DFT results

MnFeTi2O6 in R3 by SevenNet-l3i5 (machine-learned potential) (remark: without LO-TO splitting) -> ω_max(Γ) 714 cm⁻¹
Zn3Pb5O8 in Imm2 by SevenNet-0 (machine-learned potential) (remark: doubtful: it relaxed to a cell whose proportions differ from the given one's by over 8%; without LO-TO splitting) -> ω_max(Γ) 528 cm⁻¹